ScRh4Si2 in Pnma, (102) surface | DFT (r2SCAN) | surface energy: 2.10 J/m2
(011) Ag8Zn3Sc4TiF28 surface in Pm | DFT (r2SCAN) (remark: perhaps lowered by a distortion) | surface energy: 0.34 J/m2
titanium tantalum germanide (Ti4TaGe3) in I4/mcm, (101) surface plane | DFT (r2SCAN) | surface energy: 1.89 J/m2
MgPtCd in P63/mmc, (21-30) surface | DFT (r2SCAN) | surface energy: 1.07 J/m2
bismuth scandium aluminum nitride (BiSc12Al11N24) in Pm, (13-1) surface plane | DFT (r2SCAN) | surface energy: 1.56 J/m2
erbium platinum silicide (ErPt2Si2) in I4/mmm, (103) surface plane | DFT (r2SCAN) | surface energy: 1.22 J/m2
vanadium ruthenium silicide (V3Ru4Si) in R-3m, (01-18) surface plane | DFT (r2SCAN) | surface energy: 2.51 J/m2
tantalum selenide (TaSe4) in P4/mcc, (100) surface plane | DFT (r2SCAN) | surface energy: 0.05 J/m2
uzonite (tetraarsenic pentasulfide), (100) surface plane | r²SCAN+rVV10 | surface energy: 0.16 J/m2
Zr24P8H in P2, (10-2) surface | r²SCAN+rVV10 | surface energy: 2.10 J/m2
lutetium nickel silicide (LuNi2Si2) in I4/mmm, (102) surface plane, without spin polarization | DFT (r2SCAN) | surface energy: 1.85 J/m2
Co-Pt compound Co24Pt5 in I-43m, (100) surface plane | DFT (r2SCAN) | surface energy: 2.31 J/m2
(110) Ag16Ga8AlB7Se32 surface in I-4 | DFT (r2SCAN) | surface energy: 0.29 J/m2
Ca3Pt4Cd8 in Fm-3m, (311) surface | DFT (r2SCAN) | surface energy: 0.96 J/m2
(210) In2SbSe surface in P4/mmm | RPBE | surface energy: 0.18 J/m2
yttrium copper vanadium oxide (YCu3V4O12) in Im-3, (111) surface plane | DFT (r2SCAN) | surface energy: 1.13 J/m2
Co-Ir compound Co8Ir in I4/mmm, (411) surface plane | DFT (r2SCAN) | surface energy: 2.55 J/m2
Ba2YInTe5 in Cmc21, (021) surface | DFT (r2SCAN) (remark: perhaps lowered by a distortion) | surface energy: 0.41 J/m2
bismuth palladium oxide (Bi2PdO4) in P4/ncc, (110) surface plane | DFT (r2SCAN) | surface energy: 0.64 J/m2
barium copper tungsten oxide (Ba2CuWO6) in I4/mmm, (112) surface plane | DFT (r2SCAN) | surface energy: 0.84 J/m2
CaSmGa in P63/mmc, (10-12) surface | DFT (r2SCAN) | surface energy: 0.92 J/m2
Sc4HfN5 in C2/m, (101) surface | DFT (r2SCAN) | surface energy: 1.47 J/m2
(100) rock-salt lanthanum monoxide surface | DFT (r2SCAN) | surface energy: 0.85 J/m2
(10-17) NASICON-type calcium titanium phosphate surface | DFT (r2SCAN) (remark: perhaps lowered by a distortion) | surface energy: 1.02 J/m2
palladium selenide (Pd5Se4) in P21/c, (10-3) surface plane | r²SCAN+rVV10 | surface energy: 0.81 J/m2
(100) palladium(II) selenide surface in P42/mbc | DFT (r2SCAN) | surface energy: 0.70 J/m2
mercury bismuth phosphide (HgBiP) in P3m1, (11-20) surface plane | r²SCAN+rVV10 | surface energy: 0.48 J/m2
(10-12) SrCaLa8Si6O26 surface in P3 | DFT (r2SCAN) | surface energy: 1.13 J/m2
(010) Ag8Cd16Ga7AsS32 surface in Cm | DFT (r2SCAN) | surface energy: 0.36 J/m2
(100) GeSeS surface in I212121 | DFT (r2SCAN) | surface energy: 0.39 J/m2
Mg15NbSi16O48 in Cm, (111) surface | DFT (r2SCAN) (remark: may be polar) | surface energy: 0.95 J/m2
Sc20O19 in I4/m, (120) surface | DFT (r2SCAN) | surface energy: 1.10 J/m2